Mg2LiNS (P4/mmm, tetragonal) by DFT-r2SCAN → directionally averaged hole effective mass (harmonic mean) 0.605 m0, median optical excitation energy 6.626 eV
Ba2Ag5BiSe3S3 (Cm) by DFT-r2SCAN → directionally averaged hole effective mass (harmonic mean) 1.000 m0, ω_max(Γ) of the simulation cell 296.3 cm⁻¹, ΔH_mix relative to Ba2Ag5BiS6 (C2/m) and Ba2Ag5BiSe6 (C2/m) 7.01 meV/atom
AlAgTe2 (P-4m2, tetragonal) by DFT-r2SCAN → directionally averaged hole effective mass (harmonic mean) 0.290 m0, isotropic shear modulus μ (Hill approximation) 16.92 GPa, isotropic Young's modulus in the Voigt–Reuss–Hill (VRH) scheme 45.43 GPa, stiffness matrix element C11 78.60 GPa, stiffness matrix element C12 25.22 GPa
ScYSe2O6F2 (Pm, monoclinic) by DFT-PBEsol → directionally averaged hole effective mass (harmonic mean) 1.762 m0
GaNaCs2I4 (P2/m, monoclinic) by DFT-PBEsol → directionally averaged hole effective mass (harmonic mean) 0.967 m0, isotropic shear modulus μ (Hill approximation) 6.21 GPa, isotropic Young's modulus in the Voigt–Reuss–Hill (VRH) scheme 16.21 GPa, Voigt-Reuss-Hill Poisson ratio ν_VRH 0.305, polycrystalline longitudinal sound velocity 2.306 km s⁻¹
ScGaInAsS3 (Cm, monoclinic) by SCAN+rVV10 (remark: doubtful) → directionally averaged hole effective mass (harmonic mean) 0.495 m0
ZrMgSiO5 (Cc, monoclinic) by DFT-r2SCAN (remark: doubtful) → directionally averaged hole effective mass (harmonic mean) 4.232 m0
Te4Sb3AsBr4 (Cm, monoclinic) by rVV10 → directionally averaged hole effective mass (harmonic mean) 0.769 m0, isotropic shear modulus μ (Hill approximation) 11.10 GPa, isotropic Young's modulus in the Voigt–Reuss–Hill (VRH) scheme 28.79 GPa, Voigt-Reuss-Hill Poisson ratio ν_VRH 0.296
Ga2AlPAs2 (I-4m2, tetragonal) by BLYP → directionally averaged hole effective mass (harmonic mean) 0.171 m0
B5PAsSb3 (R3m, rhombohedral) by DFT-PBEsol → directionally averaged hole effective mass (harmonic mean) 0.230 m0
Sn2Pt3Ti3Si (P3m1, trigonal) by DFT-r2SCAN → directionally averaged hole effective mass (harmonic mean) 0.738 m0
ZnB2SiO6 (R-3) by DFT-PBEsol (remark: doubtful) → directionally averaged hole effective mass (harmonic mean) 1.621 m0
TaRb2SBr5 (I4mm, tetragonal) by DFT-r2SCAN (remark: doubtful) → directionally averaged hole effective mass (harmonic mean) 1.311 m0
vacancy-ordered double perovskite Rb2TeBr6 (Fm-3m, cubic), on the lattice of Cs2TeBr6 by PBEsol+D3(BJ) → directionally averaged hole effective mass (harmonic mean) 1.174 m0
Cu2MgSiSe2Te2 (Fmm2) by DFT-r2SCAN → directionally averaged hole effective mass (harmonic mean) 0.363 m0
Rb2CdZnF6 (Fm-3m) by DFT-r2SCAN (remark: doubtful) → directionally averaged hole effective mass (harmonic mean) 1.093 m0
GaNaSe2 (I-42d, tetragonal) by DFT-PBEsol → directionally averaged hole effective mass (harmonic mean) 0.448 m0
RuFrCl6 (R-3, rhombohedral) by HSE12 (remark: not the ground state; doubtful) → directionally averaged hole effective mass (harmonic mean) 4.812 m0
CaSr2SSe2 (C2/c, monoclinic) by DFT-PBEsol → directionally averaged hole effective mass (harmonic mean) 0.460 m0, isotropic shear modulus μ (Hill approximation) 32.26 GPa, isotropic Young's modulus in the Voigt–Reuss–Hill (VRH) scheme 79.57 GPa, ω_max(Γ) of the simulation cell 227.9 cm⁻¹, ΔH_mix relative to Sr3SSe2 (Immm) and Ca3SSe2 (Immm) 12.68 meV/atom, Voigt-Reuss-Hill Poisson ratio ν_VRH 0.233
Al2GaP2Sb (I-4m2, tetragonal) by rSCAN (remark: doubtful) → directionally averaged hole effective mass (harmonic mean) 0.249 m0
La2Sr3O6 (I4/mmm, tetragonal) by DFT-PBEsol (remark: doubtful) → directionally averaged hole effective mass (harmonic mean) 1.570 m0
CdMgK2P2 (P-4m2, tetragonal) by WC (remark: doubtful) → directionally averaged hole effective mass (harmonic mean) 0.568 m0
Mg3BeS3Se (R3m, rhombohedral) by MVS → directionally averaged hole effective mass (harmonic mean) 0.691 m0
Mg2Zn2SeTe3 (R3m, rhombohedral) by MS1 → directionally averaged hole effective mass (harmonic mean) 0.302 m0